Computed values

Y6GaSe5 [C2/m, monoclinic]; r²SCANh; volume 24.4 Å³/atom
LaCoN3 [C2/m, monoclinic]; r²SCAN+rVV10; E_form -0.65 eV atom⁻¹
alpha-BeSO4; G₀W₀@r²SCAN; calculated QP gap at the G0W0 level 11.17 eV
InNb3O9(001) [P21, monoclinic]; r2SCAN; surface energy per unit area 1.00 J/m²
ZnHfO3 [R-3c, rhombohedral]; r2SCAN; shear modulus G 90 GPa; E 234 GPa
NaSr3NbO6 [R-3c], (11-20) surface; r2SCAN; ionization energy 3.81 eV
antiperovskite Ba3SnO [Pm-3m]; r²SCAN+rVV10; ρ 5.65 g/cm^3; energy relative to competing phases -69 meV atom⁻¹; cohesive energy 4.27 eV atom⁻¹; total density of states (TDOS) at EF 0.02 per eV per atom
Al4SiC4 [Pnma, orthorhombic]; r2SCAN; E_form -0.21 eV atom⁻¹
La2Pt4B [P21/m]; PBEsol; ρ 12.97 g/cm^3; energy relative to competing phases 56 meV atom⁻¹; total density of states (TDOS) at EF 0.39 per eV per atom
wurtzite-stannite Li2CdGeS4; a fit to the RPA's screening (on r²SCAN's bands); screening parameter 1.22 Å⁻¹
Sr3Al2As4 [C2/c, monoclinic]; r2SCAN; ρ 4.22 g/cm^3; energy relative to competing phases -39 meV atom⁻¹; cohesive energy 3.84 eV atom⁻¹; vs measured: density = 4.259 g/cm³ (monoclinic, 200 K, from X-ray cell)
Er4Ni3Si [Pmm2]; r2SCAN; volume 19.8 Å³/atom
Sc2V2O7 [C2/m]; r²SCAN+U; E_form -3.13 eV atom⁻¹
LaNi4Cu(10-10) [P-6m2, hexagonal]; RPBE; DFT-RPBE adsorption energy E_ads of H -0.73 eV; ΔE_ads(CH3) at the RPBE level 0.20 eV; difference in adsorption energy (H minus CH3) calculated with the RPBE functional -0.93 eV
Ag2Ga2TeSe3 [C2, monoclinic]; an optimally tuned hybrid (PBE-based, with a spin-orbit correction); calculated Eg^dir − Eg (optimally tuned hybrid) 0.00 eV
Ru2Ir [Cmcm]; r²SCAN+rVV10 (remark: 50% if the elements aren't told apart); Wulff area ratio A_{hkl}/A_total for the dominant form 35 %
Cu3SbSe4 [Pmn21]; r2SCAN; ρ 5.77 g/cm^3; energy relative to competing phases 10 meV atom⁻¹; cohesive energy 3.26 eV atom⁻¹; total density of states (TDOS) at EF 0.25 per eV per atom; vs measured: Cu3SbSe4 (I-42m): density = 6 g/cm³ (298 K, pycnometric)
YPdGa [Pnma, orthorhombic]; r2SCAN; net magnetization 0.00 Bohr magnetons per atom
Ir3Si5 [P21/c]; r2SCAN; net magnetization 0.00 Bohr magnetons per atom
ScZr2N3(010) [Immm, orthorhombic]; PBEsol; surface energy per unit area 1.61 J/m²
Hf2Ir [Pnma, orthorhombic]; r2SCAN; net magnetization 0.00 Bohr magnetons per atom
LiSrAl3N4 [P-1, triclinic]; r2SCAN; calculated energy band gap 3.45 eV; vs measured: optical gap = 4.7 eV
Mg2HgF6 [P42/mnm]; HSE06; calculated minimum direct energy gap 5.31 eV; calculated fundamental gap including spin–orbit effects 4.70 eV
ilmenite CdSnO3 [R-3, rhombohedral]; HSE06; calculated energy band gap 2.79 eV; vs measured: band gap = 3.07 eV (ilmenite)